Simulation summary

Ge(100)-(2×1), with one OH and one H on each dimer, and every OH on the same side of the row, Zn atom (in C2H5Zn; bonded to C, and to 2 O of the surface) of the adsorbed product of the step O-H* + ZnEt2 → O-ZnEt* + C2H6, coverage 0.78 per nm²
functional: r²SCAN+rVV10
remark: the product may have lower forms
length of the Zn–C bond: 1.93 Å
shortest Zn–O_surf bond distance: 1.82 Å
length of the longest bond from zinc to surface oxygen: 2.24 Å
z coordinate relative to the highest non-hydrogen atom of the slab without adsorbate: 0.7 Å